Simulation summary

According to VASP (PBE-D3), SiO2 (ATO, 250 K, 6 bar) (pure krypton gas) has a barrier for diffusion through the framework of 0.290 RT and a log10(K_H [mmol g⁻¹ bar⁻¹]) of 1.64.